Computed values

We ran r²SCAN on an O atom (bonded to 1 In and 2 Ga; 2.73 Å from the defect) at an O vacancy (charge +2; the missing O was bonded to 3 In; nearest metals In at 2.2 Å, In at 2.3 Å, In at 2.4 Å, Zn at 2.8 Å and Ga at 3.4 Å) in a-InGaZnO4 (cooling rate 3 K/ps) (remark: not checked against measurements; a learned potential made the glass; includes a lasting rearrangement of the glass; without the cell's charged background, about 0.2 eV higher per unit of positive charge; with the core hole its sign may differ) and found that its initial-state ΔBE(O 1s) vs. the O mean in the defect-free film is 0.52 eV and its change in the atom's initial-state O 1s binding energy on introducing the defect is -0.09 eV.